Simulation summary

gamma-TiCu, -1.5% biaxial strain in the (110) plane; DFT-PBEsol; lowest zone-center optical phonon frequency (negative if imaginary): 177.1 cm-1
AuAsTe<sub>4</sub> (space group C2/m); DFT-HSE06; lowest zone-center optical phonon frequency (negative if imaginary): -32.87 cm-1